Calculated properties

B2Ti in P6/mmm, Ti-site Mg / optB86b-vdW on r2SCAN geometries (remark: not checked against measurements; may not be converged with the cell's size) / Mg impurity formation energy, referenced to bulk Mg and bulk Ti: 3.14 eV
SiTi in Pnma, Ti-site Al, rich limits set by the pure elements or spontaneous vacancies, ignoring other compounds / r²SCAN (remark: not checked against measurements) / solution energy of Al under Ti-rich conditions, relative to bulk Al: 2.91 eV / solution energy of Al under Si-rich conditions, relative to bulk Al: 1.30 eV
CMo2 in Pbcn, Mo-site In, rich limits set by the pure elements or spontaneous vacancies, ignoring other compounds / optB86b-vdW on r2SCAN geometries (remark: not checked against measurements) / solution energy of In under Mo-rich conditions, relative to bulk In: 2.80 eV / solution energy of In under C-rich conditions, relative to bulk In: 2.52 eV
N5Ta4 in I4/m, bound O–vacancy pair, with the vacancy on the N site,, the lowest of the inequivalent N sites, O next to 5 Ta and 1 N, including the vacancy's formation, O taken from O2 gas, removed N referred to the pure element / r²SCAN (remark: not checked against measurements) / solution energy without ZPE correction: -1.46 eV / heat of solution with zero-point correction: -1.44 eV